Computed values

Within r2SCAN, Mg5PtAu6 in Immm, #71 is found to have a Drude plasma energy ħΩ_p of 6.22 eV, a root mean square (RMS) electron velocity on the Fermi surface of 9.65 ×10⁵ m/s, a product of electrical resistivity ρ and carrier mean free path λ of 12.8 ×10⁻¹⁶ Ω m², a plasma frequency along the direction where it is lowest of 5.79 eV, a maximum plasma frequency of 6.65 eV and a ρλ along the most favorable axis of 11.8 ×10⁻¹⁶ Ω m².
Within r2SCAN, Sr2Ir7In12 in P-6 is found to have a Drude plasma energy ħΩ_p of 3.44 eV, a root mean square (RMS) electron velocity on the Fermi surface of 4.30 ×10⁵ m/s, a product of electrical resistivity ρ and carrier mean free path λ of 19.3 ×10⁻¹⁶ Ω m², a plasma frequency along the direction where it is lowest of 2.64 eV, a maximum plasma frequency of 4.64 eV and a ρλ along the most favorable axis of 11.5 ×10⁻¹⁶ Ω m².
Within r2SCAN+rVV10, CsCuPaTe4 in P21/m is found to have a cesium electric field gradient (Vzz) of 3.61 ×10²¹ V/m², an EFG asymmetry (Cs) of 0.14, a magnitude of the Cs quadrupole coupling constant of 0.299 MHz, a highest nuclear quadrupole resonance frequency of cesium of 0.064 MHz, a copper electric field gradient (Vzz) of -3.24 ×10²¹ V/m² and an EFG asymmetry (Cu) of 0.42.
Rb4InSbBr12 in P4/mmm, #123 was studied in r2SCAN+rVV10 shifted to the HSE06 gap, where its calculated excess of the optical onset over the energy gap equals 0.44 eV, its energy at which direct absorption first reaches 10 per micrometre equals 1.97 eV, its α at 589 nm (direct transitions only) equals 16 per μm and its theoretical maximum power conversion efficiency of a 0.5 μm thick solar cell from direct absorption equals 20.0 %.
La2Ru2GaSn in Cm, #8 was studied in r2SCAN, where its mean imaginary part of the interband dielectric function from 800 to 2500 nm equals 30.
Within r2SCAN, Cs2RbIrO4 in I-4m2, #119 is found to have a DOS effective mass md* of the conduction band of 1.8 m₀, a CB effective density of states at 300 K of 6.3e+19 cm^-3, an energy of the next same-spin conduction band above the lowest conduction band of 0.43 eV, a hole effective mass mh* of 21 m₀, a hole DOS mass mdh of 22 m₀ and a NV (300 K) of 2.5e+21 cm^-3.
Within r2SCAN, TeSe2O6 in P21/c, #14 is found to have a hole effective mass at 18° from the normal to the bc plane of 0.36 m₀, a mh* (∥ b) of 0.39 m₀ and a hole effective mass at 18 degrees from the crystallographic c direction of 3.9 m₀.
Within r2SCAN shifted to the HSE06 gap, Cr2VS4 in C2/m is found to have a calculated excess of the optical onset over the energy gap of 0.15 eV, an energy at which direct absorption first reaches 10 per micrometre of 2.09 eV, an α at 589 nm (direct transitions only) of 12 per μm and a theoretical maximum power conversion efficiency of a 0.5 μm thick solar cell from direct absorption of 25.6 %.
Within r2SCAN, Sb-121 Moessbauer spectrometry of LaRh6GeSb3 in P-6m2, #187 is found to have a Sb Mössbauer isomer shift with respect to InSb of 1.81 mm/s, a signed quadrupole coupling constant (QCC) of Sb of -4.70 mm/s, an antimony electric field gradient (Vzz) of 10.7 ×10²¹ V/m² and an EFG asymmetry (Sb) of 0.54.
Within r2SCAN+U, LaNi2O4 in C2/c, #15 is found to have a mean La Bader volume of 17.3 Å^3, a mean Ni Bader volume of 9.6 Å^3 and a mean O Bader volume of 11.9 Å^3.
CrCo4Ni in P4/mmm, #123 was studied in r2SCAN, where its heat of formation equals 0.13 eV/atom.
Within r2SCAN, La2Pd4As3P in P-4m2, #115 is found to have a calculated energy gap of 0.00 eV.